DFT results

SiCl₂I₂* -> SiCl₂I* + I* on δ-Ni₂Si(100) with Ni termination, in the b < a < c setting by harmonic transition-state theory on optB88-vdW//rev-vdW-DF2 (remark: the same calculation in rev-vdW-DF2 missed its lab check on barriers; a bond is so stretched that an adsorbate may be little more than its pieces; the barrier may be too low, as DFT didn't follow the whole path) => 300 °C reverse rate constant per site at unit coverages, log10(k/s⁻¹) -5.2
the reaction Al(CH3)3* + CuCl* → Al(CH3)3Cl* + Cu* on Al-terminated θ-CuAl2(001) by harmonic transition-state theory on r²SCAN+rVV10//rev-vdW-DF2 (remark: the same calculation in rev-vdW-DF2 missed its lab check on barriers; the surface itself rearranges) => 300 °C reverse rate constant per site at unit coverages, log10(k/s⁻¹) 9.7